DFT results

Task: estimate the PBEsol ΔSCF on r2SCAN+rVV10 geometries result for a surface Hf atom (bonded to 6 O, and to Cl of the adsorbate; 1.6 Å below the adsorbate-free surface's top heavy atom; one of 2 alike) beside intact adsorbed TaCl5 on (-111)-oriented monoclinic HfO2 after surface hydroxylation (2.3 × 10¹⁴ terminal and 2.3 × 10¹⁴ bridging OH groups/cm²) (θ = 0.76 nm⁻²) (remark: its lab check passed, but had no case like this; a bond of the surface opens; less sure for a transition metal in a compound).
Answer: Hf 4f7/2 CLS relative to the substrate component 0.17 eV

Q: What does PBEsol on rescaled r2SCAN geometries give for an unsupported Ø 0.49 nm nanowire with [111] axial orientation, made of Ta (Im-3m) (periodic cell containing 3 atoms) (remark: not checked against measurements)?
A: The excess energy with respect to bulk at 0 K is 2.761 eV/atom and the energy relative to bulk, normalised to the nominal surface area (T = 0 K) is 3.05 J m-2.

Q: What does hybrid DFT (HSE06) give for CsCl-type InY (r2SCAN-relaxed structure)?
A: The ⟨vF⟩ is 7.20 ×10⁵ m/s.

Task: estimate the rev-vdW-DF2 result for Nb3P (P4_2/n) (remark: not checked against measurements).
Answer: formation energy (from solid Nb and black phosphorus) -0.7 eV/atom